Calculated properties

cubic CoNi2Zn [No. 225] | r2SCAN meta-GGA (remark: the magnetic order is undecided) | magnetic moment per atom: 0.65 μB per atom
hexagonal Ge2Mn3SiTi3 [No. 189], double counting: fixed, kelvin: 600 | PBEsol+DMFT at 600 K with a fixed double counting, paramagnetic | paramagnetic DMFT band gap: 0.0 eV | DMFT mass renormalization: 3.10 | coefficient of the T-linear electronic heat capacity per formula unit in DMFT: 84.3 mJ/(mol K²) | long-time local moment from DMFT: 1.70 Bohr magnetons | DMFT instantaneous local magnetic moment: 2.56 Bohr magnetons
trigonal B13O6S9 (01-12) [No. 150] | r²SCAN+rVV10 | surface formation energy: 0.59 J/m^2
orthorhombic tricobalt boride [No. 62] | r²SCAN with spin-orbit coupling, self-consistent | magnetic anisotropy energy density K calculated self-consistently with r²SCAN: 0.98 MJ/m³ | MAE per magnetic atom (r2SCAN, self-consistent): 0.076 meV
BaCu3 [P-3], no spin | r2SCAN meta-GGA | volume: 23.6 A^3/atom
tetragonal Ca5N2NiPd2 [No. 123] | r2SCAN meta-GGA | E_form: -0.72 eV per atom
CsIO3 [R3m], (11-20) surface | r2SCAN meta-GGA | surface formation energy: 0.25 J/m^2
monoclinic AlBiGe [No. 9] | r2SCAN meta-GGA | volume: 29.1 A^3/atom